Simulation summary

one-shot HSE06 on r²SCAN+rVV10 orbitals and geometries run on slab model of the orthorhombic Pca21 HfO₂ (111) surface (free-standing, 8 cation layers), polar direction c, at the film's own equilibrium in-plane lattice, areas of the bulk-truncated cell, no surface passivation (remark: not checked against measurements) finished: relative energy of the parent bulk polymorph, referenced to bulk monoclinic P21/c = 71.9 meV per cation
r²SCAN+rVV10 run on free-standing ZrO₂ slab (parent phase: tetragonal P42/nmc, orientation: (112), cation layers: 8), HF adsorbed on both surfaces at 3 per 37 Å² each, indexed to lattice parameters 3.6, 3.6 and 5.2 Å (remark: not checked against measurements) finished: relative energy of the parent bulk polymorph, referenced to bulk monoclinic P21/c = 60.9 meV per cation
r²SCAN on r²SCAN+rVV10 geometries run on slab model of the orthorhombic Pca21 Hf₀.₅Zr₀.₅O₂ (001) surface (free-standing, 6 cation layers), alternating hafnium and zirconium planes, polar c axis, 2 NH₃ taken up for every 26 Å² of each face, faces designated by the polarization as cut (remark: not checked against measurements) finished: relative energy of the parent bulk polymorph, referenced to bulk monoclinic P21/c = 55.3 meV per cation